GGA-PBEsol run on rock-salt NNb (remark: doubtful: it includes the strain energy of another functional's geometry) finished: total energy with respect to the WC structure type = 163.6 meV per atom